Compound, Space group, System, Method, Remark, Result, measured
AlNbO4, P21/c, -, DFT-PBEsol, -, theoretical smallest direct gap 1.874 eV, -
AlIn3PAs3, R3m, +3% uniaxial strain parallel to [1-100], MVS, -, theoretical smallest direct gap 1.559 eV, -
Zn4Si3GeN8, P1, at 3 GPa, DFT (LDA), -, theoretical smallest direct gap 3.555 eV, -
SnLiNaF6, P312, at the lattice parameters of NaLiTiF6, QSGW, -, theoretical smallest direct gap 11.93 eV, -
LiO2Cl, Cmcm, -, DFT (LDA), doubtful: it relaxed to a cell whose proportions differ from the given one's by over 8%, theoretical smallest direct gap 2.947 eV, -
PbBa4O5, I4, +1% biaxial strain parallel to (001), DFT-PBEsol, -, theoretical smallest direct gap 2.639 eV, -
Al2CO, P-4m2, +4.5% biaxial strain parallel to (001), revM11, -, theoretical smallest direct gap 7.948 eV, -
ScLaCS, R3m, at the lattice parameters of YScCS, optB88-vdW, doubtful: the gap is so narrow that the bands may be crossed or inverted, theoretical smallest direct gap 0.212 eV, -
In3PAsSb, Imm2, -, DFT-HSE06, -, theoretical smallest direct gap 0.408 eV, -
Ga2PSb, R3m, -, DFT-HSE06, -, theoretical smallest direct gap 0.286 eV, -
ScIn2GaN4, C2/m, +1.5% biaxial strain in the (010) plane, DFT-HSE06, -, theoretical smallest direct gap 2.134 eV, -
ScInAl2N4, P-4m2, -1.2% biaxial strain in the (100) plane, rSCAN, -, theoretical smallest direct gap 2.516 eV, -
wolframite InTaO4, P2/c, -, evGW0@r²SCAN, -, theoretical smallest direct gap 5.886 eV, -
PtZrHfSe6, P3m1, -, HSE06+D3(BJ), doubtful: the gap is so narrow that the bands may be crossed or inverted, theoretical smallest direct gap 1.131 eV, -
TlAgSe2, R-3m, +2.4% biaxial strain parallel to (11-20), HISS, "doubtful: the cells may differ in a second way, such as a distortion that only some of them made, so their differences needn't come from the stated change", "theoretical smallest direct gap 0.694 eV; energy relative to the unstrained cell -21.49 meV/atom; mean in-plane stress, positive in tension 1.355 GPa", -
Li4CuNBrCl, Imm2, +1% biaxial strain in the (010) plane, GW (G0W0 from r²SCAN), -, theoretical smallest direct gap 2.221 eV, -
PtHfSr2O6, C2/m, +3% biaxial strain parallel to (001), WC, -, theoretical smallest direct gap 1.677 eV, -
SrBi2HfO6, R3, at 6 GPa, DFT-HSE06, -, theoretical smallest direct gap 4.250 eV, -
ScCu2GaO4, P-3m1, -, DFT-HSE06, -, theoretical smallest direct gap 3.616 eV, -
Ga5In3P2As6, R3m, applied [1-100]–[0001] shear of +2.4%, GAM, doubtful: the gap is so narrow that the bands may be crossed or inverted, theoretical smallest direct gap 0.099 eV, -
CdScCsF6, P312, -, r²SCANh, -, theoretical smallest direct gap 7.026 eV, -
Na3HF2, Immm, -1.6% uniaxial strain parallel to [001], DFT-HSE06, -, theoretical smallest direct gap 6.966 eV, -
Ba2AgSb, R3m, -, sX-LDA, -, theoretical smallest direct gap 0.863 eV, -
GaK2F5, P4/mmm, -, HISS, -, theoretical smallest direct gap 9.227 eV, -
HgBeMg2S4, R3m, -, DFT-HSE06, -, theoretical smallest direct gap 2.175 eV, -
K3RbS2, P-4m2, -, DFT-r2SCAN, -, theoretical smallest direct gap 2.633 eV, -
CoYH6, R-3m, -, TPSS, -, theoretical smallest direct gap 2.013 eV, -
Te2Se, Pnnm, -, HSE06+D3(BJ), -, theoretical smallest direct gap 0.789 eV, -
ZnMg3O4, P3m1, -, DFT (LDA), -, theoretical smallest direct gap 2.114 eV, -
Lu2O2Te, P-3m1, "+1% (10-10) biaxial strain, out-of-plane dimension fixed", DD-RSH-CAM+SOC, -, theoretical smallest direct gap 1.052 eV, -
WCd2MgN4, I-42m, -, evGW@r²SCAN, -, theoretical smallest direct gap 3.342 eV, -
4H-SnS2, P6_3mc, -, rev-vdW-DF2, -, theoretical smallest direct gap 1.315 eV, "SnS2 (CdI2 type, P-3m1): smallest direct gap = 2.88 eV (single crystal, forbidden direct transitions, optical absorption)"